[r²SCAN, for its lowest face] Sc₅HfTi₂N₈ (space group C2/m): specific surface energy = 1.45 J/m², work function = 2.28 eV
[Boltzmann equation in PET-MAD, on a structure that the potential relaxed and DFT didn't] ordered Cs₀.₅Rb₀.₅LaSiO₄ (space group P2₁), temperature: 300: Tr(κL)/3 at room temperature (BTE, ML interatomic potential) = 1.22 W m⁻¹ K⁻¹, highest principal lattice thermal conductivity at room temperature from the Peierls–Boltzmann equation with a machine-learned force field = 1.36 W m⁻¹ K⁻¹, ratio of κL along the most conductive direction to that along the least conductive at room temperature (Boltzmann transport, ML interatomic potential) = 1.31, mean phonon thermal conductivity κph at room temperature for isotopically pure material (Boltzmann transport, machine-learned force field) = 1.22 W m⁻¹ K⁻¹, MLIP-BTE average phonon linewidth normalized by frequency at room temperature = 2.90 %, relative weight of the four-phonon channel in the scattering of phonons that carry heat, from MLIP-based Boltzmann transport at room temperature = 5.0 %
[phonons at Γ and the response to a field (r²SCAN+rVV10)] AgCuBeSnTe4 (space group I-4), temperature: 600, bands: hse06, carriers: electrons, doping: 19: low-frequency dielectric constant used as input to AMSET = 14.7, effective polar phonon energy = 21 meV
[r²SCAN+rVV10] Cd₂SiTe₄ (space group I4̄): bulk modulus B0 = 33 GPa
[DFT-r2SCAN] Ni₃CdZn₂Al₁₂ (space group I4₁/amd), (1 0 3) surface, ISPIN = 1: γ_surf = 1.22 J/m²
[r²SCAN+rVV10] RhSiSe (space group Pbca): magnetic moment per atom = 0.00 Bohr magnetons per atom
[at 0 K, the Pockels tensor] HgCdI4 (space group P2/m): largest linear electro-optic coefficient at constant strain = 0.00 pm/V, max. n³r^S/ε (ε parallel to the field) = 0.00 pm/V, constant-strain EO figure of merit n³r in the most favorable direction = 0.0 pm/V
[DFT-r2SCAN] BeGa₄S₇ (space group C2): bulk modulus B0 = 51 GPa
[strained cells' stresses (r²SCAN+rVV10)] zinc diarsenide (ZnAs₂) (space group P4₁2₁2), temperature: 600, bands: hse06, carriers: electrons, doping: 19: P-wave modulus M as provided to AMSET = 112 GPa
[DFT-r2SCAN] Sr₆CBi₂ (space group Fm3̄m), (3 3 1) surface: work function Φ = 2.76 eV
[DFT-PBEsol] FeCo₄Ni₃ (space group R3̄m): phonon-limited resistivity along the most conductive direction at room temperature = 2.30 μΩ cm, average transport spin polarization P (phonon scattering only) = 92 %, magnitude of the mean phonon-limited current spin polarization = 92 %, maximum spin polarization of the phonon-limited current over all directions = 93 %
[DFT-r2SCAN] Pr₃Tm (space group Pm3̄m): percentage of the positive CTE contribution offset by negative-Grüneisen modes at room temperature (r2SCAN) = 3 %, direction-averaged CLTE at room temperature (full QHA with r2SCAN) = 8.6 10⁻⁶/K